Computed values

[BEEF-vdW] UBe2C2 (P-3m1), compare: unasked: energy of formation ΔEf at the BEEF-vdW level = -0.133 eV per atom, σ(ΔEf) over the BEEF-vdW ensemble = 0.151 eV per atom
[BEEF-vdW] Be₂KH₅ (P6mm), compare: mixture: energy of formation ΔEf at the BEEF-vdW level = -0.169 eV per atom, σ(ΔEf) over the BEEF-vdW ensemble = 0.151 eV per atom, ensemble uncertainty of the reaction energy for formation from the competing phases = 5 meV/atom, fraction of the ensemble in which it is lower in energy than the mixture of competing phases = 70 %
[BEEF-vdW] Sn₂Li₉Si (P3m1), compare: mixture: energy of formation ΔEf at the BEEF-vdW level = -0.304 eV per atom, σ(ΔEf) over the BEEF-vdW ensemble = 0.084 eV per atom, ensemble uncertainty of the reaction energy for formation from the competing phases = 4 meV/atom, fraction of the ensemble in which it is lower in energy than the mixture of competing phases = 0.0 %